First-principles data

RPBE//PBE0-D3(BJ) predicts that the gas-phase reaction CH3CCC(CH3)O → CH3C(O)CCCH2 + H (remark: not checked against measurements) has an enthalpy of reaction at 298 K of 339.3 kJ mol⁻¹.